DFT results

monoclinic MoS4 (P2/m) by r2SCAN+rVV10 → calculated Eg^dir 0.62 eV